DFT-PBEsol predicts that hexagonal KNbS2(11-20) surface (space group #194) (3.4 Å film) has a specific surface energy of 0.82 J/m2.
PBE+U gives NaLiCoAlO4 (space group Cm) a computed bandgap of 2.93 eV.